In the lab, BaTiO3 (Pm-3m) shows a band gap of 3.41 eV (thermal gap from high-temperature equilibrium conductivity (above 600 C), conductivity minimum vs PO2). When cubic barium titanium oxide in Pm3̄m (started as Pm-3m) is calculated with GW (G0W0 from PBE), the calculated direct band gap is 3.184 eV.
We ran MACE-MPA-0 (machine-learned potential) on CoRh in P-6m2 and found that its lowest Γ-point phonon frequency excluding acoustic modes (imaginary reported as negative) is 157.1 cm^-1.
When AuCuSn₈ in C222 (+0.8% uniaxial strain along [010]) is calculated with DFT-PBE, the longest Sn–neighbour distance in the first coordination sphere is 3.142 Å and the strain averaged over the two transverse directions is -0.307 %.
When HfW₅N₆ in C2/m is calculated with MS2 (remark: doubtful: it includes the strain energy of another functional's geometry), the heat of formation is -0.19 eV per atom.